Calculated properties

HSE06+D3(BJ) gives monoclinic FOP in P21, no. 4 (remark: doubtful) a hole mass (harmonic mean over directions) of 1.087 m_e.
SCAN predicts that tetragonal AgAl2CuS4 in I-42m, no. 121 (+1.5% equibiaxial strain in (001), other strain components zero) has a hole mass (harmonic mean over directions) of 0.757 m_e.
SCAN+rVV10 gives monoclinic CsF4P in C2, no. 5 (remark: doubtful) a hole mass (harmonic mean over directions) of 5.333 m_e.
PBEsol gives tetragonal GeMoN4Na2 in I-4, no. 82 a hole mass (harmonic mean over directions) of 1.896 m_e, a shear modulus (Hill average) of 39.87 GPa, a Young's modulus (Hill average) of 101.9 GPa, an elastic constant C11 of 137.1 GPa and an elastic constant C12 of 35.69 GPa.
MS0 predicts that trigonal AsCd6Na3P5Rb3 in P31m, no. 157 has a hole mass (harmonic mean over directions) of 0.114 m_e.
PBEsol gives orthorhombic N10Ta3V3 in Amm2, no. 38 (+1% equibiaxial strain in (001), other strain components zero) a hole mass (harmonic mean over directions) of 0.415 m_e, an energy relative to the unstrained cell of 3.112 meV/atom and a mean in-plane stress, positive in tension of 4.505 GPa.
PBEsol predicts that monoclinic O6Sr3W in C2/m, no. 12 (+2% equibiaxial strain in (010), other strain components zero) has a hole mass (harmonic mean over directions) of 2.497 m_e, an energy relative to the unstrained cell of 9.004 meV/atom and a mean in-plane stress, positive in tension of 4.939 GPa.
TM gives monoclinic ordered Al0.5Ga0.5Te in Cm, no. 8 (+3% equibiaxial strain in (001), other strain components zero) a hole mass (harmonic mean over directions) of 0.362 m_e.
mBJ predicts that trigonal AgScSe2 in P-3m1, no. 164 ((10-10) plane strained biaxially by +1.5%) has a hole mass (harmonic mean over directions) of 0.360 m_e.
HLE16 gives BeSe in P63/mmc (at 4 GPa) a hole mass (harmonic mean over directions) of 0.422 m_e.
TASK predicts that orthorhombic InN4ScY2 in Pmm2, no. 25 (remark: doubtful) has a hole mass (harmonic mean over directions) of 0.465 m_e.
r2SCAN predicts that rhombohedral Al4InP4Sb in R3m, no. 160 ((0001) plane strained biaxially by +3%) has a hole mass (harmonic mean over directions) of 0.292 m_e, an energy relative to the unstrained cell of 20.43 meV/atom and a mean in-plane stress, positive in tension of 4.525 GPa.
LDA predicts that cubic CTe2 in Pa-3, no. 205 has a hole mass (harmonic mean over directions) of 0.445 m_e.
r2SCAN gives Mg4ZnS5 in R-3m a hole mass (harmonic mean over directions) of 0.978 m_e and a median energy of the optical transitions of 7.025 eV.
BLYP gives MgTe in F-43m (at 1.5 GPa) a hole mass (harmonic mean over directions) of 0.434 m_e.
r2SCAN predicts that triclinic Br14C20N4 in P-1, no. 2 (at p = 3 GPa) (remark: doubtful) has a hole mass (harmonic mean over directions) of 1.974 m_e.